We ran PBEsol on HSE06 geometries on Ge on Si's site next to interstitial C in diamond cubic Si (Fd-3m) (charge -1, spin 1/2, about Cs symmetry, nucleus: Si with 1 C at 1.76 Å and 2 Si at 2.28 Å, with the most spin) (remark: the isotropic part lacks core polarization) and found that its isotropic HFCC of ²⁹Si is -81.9 MHz and its A_dip(²⁹Si) (A∥ = A_iso + 2A_dip) is -30.2 MHz.

We ran r2SCAN on HSE06 geometries on the (V_Ge + V_Si) complex in zinc-blende Si0.5Ge0.5 (an ordered alloy, charge -1, spin 1/2, about C1 symmetry, nucleus: Si with 3 Ge at 2.41 to 2.50 Å, 4.42 Å from the atom with the most spin) (remark: the ground state is unsure; sensitive to the k-mesh; rough, as it's sensitive to the k-mesh; the isotropic part lacks core polarization) and found that its isotropic HFCC of ²⁹Si is -93.9 MHz and its A_dip(²⁹Si) (A∥ = A_iso + 2A_dip) is -4.41 MHz.

When a C_i center in 3C-SiC (3C polytype, charge +1, spin 1/2, about D2 symmetry, nucleus: Si with 4 C at 1.87 to 1.90 Å, 3.08 Å from the atom with the most spin, mean of 4 alike) is calculated with HSE06 (remark: the isotropic part lacks core polarization), the isotropic HFCC of ²⁹Si is -3.63 MHz and the A_dip(²⁹Si) (A∥ = A_iso + 2A_dip) is -0.40 MHz.

When Nb on Si's site in alpha-quartz SiO2 (P3221) (charge -1, spin 1, about C2 symmetry, nucleus: Si with 4 O at 1.58 to 1.63 Å, 3.17 Å from the atom with the most spin, mean of 2 alike) is calculated with HSE06 (remark: the isotropic part lacks core polarization), the isotropic HFCC of ²⁹Si is -10.7 MHz and the A_dip(²⁹Si) (A∥ = A_iso + 2A_dip) is -0.87 MHz.

We ran r2SCAN on HSE06 geometries on a Cu_Si center in Si2N2O (Cmc21) (charge +1, spin 2, about C1 symmetry, nucleus: Si with 1 O at 1.61 Å and 3 N at 1.71 to 1.74 Å, 3.15 Å from the atom with the most spin, mean of 2 alike) (remark: the isotropic part lacks core polarization) and found that its isotropic HFCC of ²⁹Si is 7.60 MHz and its A_dip(²⁹Si) (A∥ = A_iso + 2A_dip) is -0.25 MHz.

We ran DD-PBE0 on HSE06 geometries on a C_i center in beta-Si3N4 (charge -1, spin 1/2, about Cs symmetry, nucleus: Si with 4 N at 1.73 to 1.74 Å, 4.8 Å from the atom with the most spin, mean of 2 alike) (remark: the isotropic part lacks core polarization) and found that its isotropic HFCC of ²⁹Si is -2.73 MHz and its A_dip(²⁹Si) (A∥ = A_iso + 2A_dip) is -0.26 MHz.